{"compound": "Ni3CoGe2", "space_group": "P4mm, No. 99", "system": "on the lattice of PtNi3Ge2", "method": "r²SCAN", "mean NN distance [Å]": 2.368, "mean Co-site bond distance (CN = 13) [Å]": 2.792}